With r²SCAN, we obtain for orthorhombic PdCm2O4 (space group Cmce) a formation energy per atom including spin-orbit coupling of -2.677 eV/atom and a Fermi-level DOS including spin-orbit effects of 0.48 per eV per atom. Calculations on orthorhombic Cm2Tl3Pb3 (space group Pmmm) with r²SCAN yield a formation energy per atom including spin-orbit coupling of -0.341 eV/atom and a Fermi-level DOS including spin-orbit effects of 0.60 per eV per atom.